Crystal & Case & Theory & Remark & Harmonic frequency ω [cm⁻¹] \\
\hline
hydroxylated α-cristobalite SiO2(101) (single silanols, 4.9 OH/nm²) & band of the bend of OH bonded to Si (mixed with the Si-O stretch of OH bonded to Si; motion of the slab's own bonds; one mode per cell) at the reacting site before the step O-H* + Hf(OEt)4 → O-Hf(OEt)3* + EtOH, slab model with a cell area of 1.6 nm² & r2SCAN+rVV10 & such values missed their lab check in r2SCAN+rVV10 & 983 \\